DFT results

Task: estimate the r2SCAN+rVV10 result for a ferroelectric Pca2_1 Hf0.5Zr0.5O2(001) film sandwiched between Mo(110) electrodes under short-circuit conditions (8 cation planes thick, ordered alloy, bcc Mo strained to fit the film, abrupt single-domain model, polarization counted from cubic fluorite, polarized from bottom to top, with one O vacancy between cation planes 5 and 6 from the bottom, on a site that is threefold in the bulk, one per 79 Å², neutral cell) (remark: not checked against measurements; the defect is spread over several sites).
Answer: distance from the vacancy to the nearest Zr atom after relaxation 2.13 Å, distance from the vacancy to the nearest O atom after relaxation 1.54 Å and distance from the vacancy to the nearest Hf atom after relaxation 2.19 Å

Q: What does r2SCAN+rVV10 give for a short-circuited CoAl(110)/Hf0.5Zr0.5O2(001)/CoAl(110) capacitor with a ferroelectric Pca2_1 film (8 cation planes thick, ordered alloy, CsCl-type CoAl strained to fit the film, abrupt single-domain model, polarization counted from cubic fluorite, polarized from bottom to top, with one O moved from the film's outermost layer into the electrode at the top interface, one per 79 Å², neutral cell) (remark: not checked against measurements; the electrode is strained by up to 6.9%)?
A: The distance from the vacancy to the nearest Zr atom after relaxation is 1.86 Å, the distance from the vacancy to the nearest O atom after relaxation is 1.82 Å, the distance from the vacancy to the nearest Hf atom after relaxation is 2.30 Å, the distance from the vacancy to the nearest Al atom after relaxation is 2.39 Å, the distance from the moved O to the nearest Co (after relaxation) is 1.93 Å and the distance from the moved O to the nearest Al (after relaxation) is 1.83 Å.

Task: estimate the r2SCAN+rVV10 result for a short-circuited IrAl(110)/Hf0.5Zr0.5O2(001)/IrAl(110) capacitor with a ferroelectric Pca2_1 film (8 cation planes thick, ordered alloy, CsCl-type IrAl strained to fit the film, abrupt single-domain model, polarization counted from cubic fluorite, polarized from bottom to top, with one O vacancy in the outermost layer at the bottom interface, one per 79 Å², neutral cell) (remark: not checked against measurements).
Answer: distance from the vacancy to the nearest Zr atom after relaxation 2.58 Å, distance from the vacancy to the nearest O atom after relaxation 2.39 Å, distance from the vacancy to the nearest Ir atom after relaxation 2.05 Å, distance from the vacancy to the nearest Hf atom after relaxation 2.14 Å and distance from the vacancy to the nearest Al atom after relaxation 1.82 Å

Task: estimate the r2SCAN+rVV10 result for a polar orthorhombic Hf0.5Zr0.5O2(001) thin film (space group Pca2_1) with cobalt-terminated CoSi2(001) top and bottom electrodes shorted together (8 cation planes thick, ordered alloy, fluorite-type CoSi2 strained to fit the film, abrupt single-domain model, polarization counted from cubic fluorite, polarized from bottom to top, with one O moved from the film's outermost layer into the electrode at the bottom interface, one per 53 Å², neutral cell) (remark: not checked against measurements; the electrode is strained by up to 5.1%).
Answer: distance from the vacancy to the nearest Zr atom after relaxation 2.03 Å, distance from the vacancy to the nearest Si atom after relaxation 2.43 Å, distance from the vacancy to the nearest O atom after relaxation 2.30 Å, distance from the vacancy to the nearest Hf atom after relaxation 2.20 Å, distance from the vacancy to the nearest Co atom after relaxation 1.79 Å and distance from the moved O to the nearest Si (after relaxation) 1.68 Å

Q: What does r2SCAN+rVV10 give for a shorted Hf0.5Zr0.5O2-based FeCAP (Pca21 phase, (111) orientation) with Rh(111) electrodes (6 cation planes thick, ordered alloy, fcc Rh strained to fit the film, abrupt single-domain model, polarization counted from cubic fluorite, polarized from bottom to top, with one O vacancy just under cation plane 2 from the bottom (by its place in the cubic fluorite), on a site that is threefold in the bulk, one per 45 Å², neutral cell) (remark: not checked against measurements; the defect is spread over several sites)?
A: The distance from the vacancy to the nearest Zr atom after relaxation is 2.46 Å, the distance from the vacancy to the nearest O atom after relaxation is 1.62 Å and the distance from the vacancy to the nearest Hf atom after relaxation is 2.06 Å.

Q: What does r2SCAN+rVV10 give for a shorted capacitor of polar (Pca21) Hf0.5Zr0.5O2 (001) between Ta-ended TaN(111) electrodes (8 cation planes thick, ordered alloy, rock-salt TaN strained to fit the film, abrupt single-domain model, polarization counted from cubic fluorite, polarized from bottom to top, with one O moved from the film's outermost layer into the electrode at the bottom interface, one per 79 Å², neutral cell) (remark: not checked against measurements; an electrode reconstructed; the defect is spread over several sites)?
A: The distance from the vacancy to the nearest Zr atom after relaxation is 2.59 Å, the distance from the vacancy to the nearest Ta atom after relaxation is 2.14 Å, the distance from the vacancy to the nearest O atom after relaxation is 2.51 Å, the distance from the vacancy to the nearest N atom after relaxation is 2.72 Å, the distance from the vacancy to the nearest Hf atom after relaxation is 2.32 Å and the distance from the moved O to the nearest Ta (after relaxation) is 2.27 Å.

Q: What does r2SCAN+rVV10 give for a short-circuited RuAl(110)/Hf0.5Zr0.5O2(001)/RuAl(110) capacitor with a ferroelectric Pca2_1 film (8 cation planes thick, ordered alloy, CsCl-type RuAl strained to fit the film, abrupt single-domain model, polarization counted from cubic fluorite, polarized from bottom to top, with one O moved from the film's outermost layer into the electrode at the top interface, one per 79 Å², neutral cell) (remark: not checked against measurements)?
A: The distance from the vacancy to the nearest Zr atom after relaxation is 2.40 Å, the distance from the vacancy to the nearest Ru atom after relaxation is 2.39 Å, the distance from the vacancy to the nearest O atom after relaxation is 2.12 Å, the distance from the vacancy to the nearest Hf atom after relaxation is 2.20 Å, the distance from the vacancy to the nearest Al atom after relaxation is 1.73 Å and the distance from the moved O to the nearest Ru (after relaxation) is 2.15 Å.